DFT results

PBEsol predicts that hexagonal diamond Si (P63/mmc) has a relative energy (diamond lattice taken as zero) of 9.72 meV per atom.